Simulation summary

MnNi6Zn (P4/mmm), In substituting for Zn, 1 in 4 | DFT-r2SCAN | density of states within about 0.4 eV of the Fermi level: 0.696 states/eV per atom | spin polarisation near the Fermi level: -41.93 % | net spin moment of the cell: 26.48 μB | largest spin moment on one atom: 3.620 μB
GaCuZr (No. 44), neutral copper-site vacancy (V_Cu), 24-atom cell | SOGGA | density of states within about 0.4 eV of the Fermi level: 0.682 states/eV per atom